Calculations on interstitial B at the C core of the basal 90° Shockley partial in SiC in P63mc (4H polytype, Burgers vector 1/3⟨1-100⟩, line along ⟨11-20⟩, glide plane (0001), core structure: glide set, with the single-period reconstruction, one defect per 12.3 Å of line) with r2SCAN (remark: not checked against measurements) yield a transition level above the bulk valence band (+1/-1, at the core) of 1.08 eV, a transition level above the bulk valence band (+3/+2, in the bulk) of 0.56 eV, a transition level above the bulk valence band (+2/+1, in the bulk) of 1.12 eV and a transition level above the bulk valence band (+1/-1, in the bulk) of 2.16 eV.